Calculated properties

SrOs2B2 in Fddd by r2SCAN meta-GGA → magnetic moment 0.00 μB per atom
spinel calcium indium sulfide by r2SCAN meta-GGA → magnetic moment 0.00 μB per atom
KNaSiSn in C2/c, monoclinic by r2SCAN meta-GGA → magnetic moment 0.00 μB per atom
BaGa2Ge2O8 in C2/c, monoclinic by r2SCAN+rVV10 → magnetic moment 0.00 μB per atom
CaNi2O6Rh in C2, monoclinic by r2SCAN meta-GGA (remark: the magnetic order is undecided) → magnetic moment 0.00 μB per atom
FeNa2P in P4/nmm, tetragonal by r2SCAN meta-GGA → magnetic moment 0.00 μB per atom
KLuO6Ti2 in R3, rhombohedral by r2SCAN+U → magnetic moment 0.00 μB per atom
AlFeO6Sc2 in Pmn21, orthorhombic by r2SCAN+U → magnetic moment 0.00 μB per atom
NbMoIr2 in Pmm2 by r2SCAN meta-GGA → magnetic moment 0.00 μB per atom
HgIBr (mercuric bromoiodide) in Cmc21, orthorhombic by r2SCAN+rVV10 → magnetic moment 0.00 μB per atom
CdI6Pb2 in P-3m1, trigonal by r2SCAN+rVV10 → magnetic moment 0.00 μB per atom
BeNi3Si2V3 in P-62m, hexagonal by r2SCAN meta-GGA → magnetic moment 0.12 μB per atom